Simulation summary

formula & case & functional & Lu 6s share of the extra electron's orbital in the relaxed anion [%] & Lu 5d share of the extra electron's orbital in the relaxed anion [%] & Br 4p share of the extra electron's orbital in the relaxed anion [%] & share of the extra electron's orbital in the relaxed anion that lies outside the free atoms' occupied shells [%] & root-mean-square radius of the extra electron's orbital in the relaxed anion [Å] \\
\hline
gaseous LuBr2 & name: lutetium dibromide & ωB97M-V//ωB97X-D3(BJ) & 70 & 16 & 4 & 9 & 2.3 \\